First-principles data

Nb2SiN (Amm2) by r²SCAN -> density of states within about 0.4 eV of the Fermi level 0.421 states/eV per atom
C15b Laves phase MgCu4Sn, In_Mg, on 1 of 4 sublattice sites by r²SCAN -> density of states within about 0.4 eV of the Fermi level 0.161 states/eV per atom
WSiC2 (P3m1) by vdW-DF-cx -> density of states within about 0.4 eV of the Fermi level 0.384 states/eV per atom
Mg3Ag4In (R-3m) by GGA-PBE -> density of states within about 0.4 eV of the Fermi level 0.252 states/eV per atom
Pt3PdGe2Si2 (Pm), Ga substituting for Ge (site 2 of 2), 25% Ga by SCAN -> density of states within about 0.4 eV of the Fermi level 0.227 states/eV per atom
TaWSe4 (P-6m2), Bi substituting for Se (next to 3 Ta), 25% Bi by LDA -> density of states within about 0.4 eV of the Fermi level 0.231 states/eV per atom
Au5CuSn6 (C2/m), Ag_Au (site 1 of 3), on 1 of 15 sublattice sites by PBE+D3 -> density of states within about 0.4 eV of the Fermi level 0.388 states/eV per atom
ScMnO3 (P63cm), Zr_Sc (site 1 of 2), on 1 of 6 sublattice sites by GGA-PBEsol -> density of states within about 0.4 eV of the Fermi level 0.220 states/eV per atom, spin polarisation near the Fermi level 11.68 %, net spin moment of the cell 23.32 μB, largest spin moment on one atom 3.520 μB
TaW2 (Fmmm), biaxially strained by -1.2% in the (001) plane ({110} in cubic notation) by GGA-PBEsol -> density of states within about 0.4 eV of the Fermi level 0.490 states/eV per atom
PdZrWS6 (Cm), Se_S (site 3 of 6), on 1 of 18 sublattice sites by GGA-PBE -> density of states within about 0.4 eV of the Fermi level 0.203 states/eV per atom
LiAlPI (R3m), Zn_Li, doped with 14.3% zinc by LDA -> density of states within about 0.4 eV of the Fermi level 0.204 states/eV per atom
ordered W0.5Mo0.5Ge0.5Si1.5 (P4mm), Sb_Ge, on 1 of 4 sublattice sites by r2SCAN+rVV10 -> density of states within about 0.4 eV of the Fermi level 0.149 states/eV per atom
PbSiGe2 (P-4m2) by GGA-PBEsol -> density of states within about 0.4 eV of the Fermi level 0.130 states/eV per atom
PtIr2PdGe2Si2 (Pm) by PW91 -> density of states within about 0.4 eV of the Fermi level 0.207 states/eV per atom, energy of mixing from PtPd3Ge2Si2 and PtIr3Ge2Si2 in the Pm structure -20.79 meV/atom
diamond-cubic Ge (Fd-3m), P substituting for Ge, 1 in 32 by GGA-PBE -> density of states within about 0.4 eV of the Fermi level 0.133 states/eV per atom
RuAl (ruthenium aluminide) (P4/mmm), Ga_Al, doped with 25% gallium and biaxially strained by +3% in the (001) plane by GGA-PBEsol -> density of states within about 0.4 eV of the Fermi level 0.763 states/eV per atom
WMoTe4 (Pmn21) by rev-vdW-DF2 -> density of states within about 0.4 eV of the Fermi level 0.312 states/eV per atom
Ru3Pt (Imm2) by rev-vdW-DF2 -> density of states within about 0.4 eV of the Fermi level 1.117 states/eV per atom
Mn3Sn (P63/mmc), Pb substituting for Sn, 1 in 6 by GGA-PBEsol -> density of states within about 0.4 eV of the Fermi level 1.097 states/eV per atom, spin polarisation near the Fermi level 30.04 %, net spin moment of the cell 29.75 μB, largest spin moment on one atom 1.646 μB
SrCuP (P63/mmc), neutral V_Sr, supercell of 24 atoms by GGA-PBE -> density of states within about 0.4 eV of the Fermi level 0.216 states/eV per atom
Ti8C5 (R-3m), neutral V_C (site 3 of 3), supercell of 26 atoms by r²SCAN -> density of states within about 0.4 eV of the Fermi level 0.554 states/eV per atom
Zr3MoC4 (R-3m), B_C (next to 3 Mo and 3 Zr), doped with 25% boron by r²SCAN -> density of states within about 0.4 eV of the Fermi level 0.245 states/eV per atom
Co6NiPdSi8 (R3) by r2SCAN+rVV10 -> density of states within about 0.4 eV of the Fermi level 0.343 states/eV per atom
HfZrCo2Ni2Si4 (C2/m) by LDA -> density of states within about 0.4 eV of the Fermi level 0.641 states/eV per atom
D019 Mg3Sn, neutral V_Sn, supercell of 24 atoms by GGA-PBEsol -> density of states within about 0.4 eV of the Fermi level 0.429 states/eV per atom
Ta6GaGe (Pm-3) by LDA -> density of states within about 0.4 eV of the Fermi level 1.088 states/eV per atom
TaPtSe4 (P-3m1), neutral Ta_i, supercell of 24 atoms by rev-vdW-DF2 -> density of states within about 0.4 eV of the Fermi level 0.445 states/eV per atom
ordered Zr0.4Ti0.6N (C2/m), neutral Zr_Ti (site 1 of 2), supercell of 30 atoms by GGA-PBE -> density of states within about 0.4 eV of the Fermi level 0.398 states/eV per atom
Pt (platinum) (R-3m), neutral C_i, 27-atom supercell at +2.4% (111) epitaxial strain by GGA-PBE -> density of states within about 0.4 eV of the Fermi level 1.299 states/eV per atom
Ti4CN3 (Cmmm) by GGA-PBEsol -> density of states within about 0.4 eV of the Fermi level 0.362 states/eV per atom
Pd5CdAs (P4/mmm), neutral Pd vacancy (12-fold site), 28-atom cell by GGA-PBE -> density of states within about 0.4 eV of the Fermi level 0.380 states/eV per atom
NiAs-type nickel bismuthide, Pb_Bi, on 1 of 16 sublattice sites by GGA-PBE -> density of states within about 0.4 eV of the Fermi level 0.601 states/eV per atom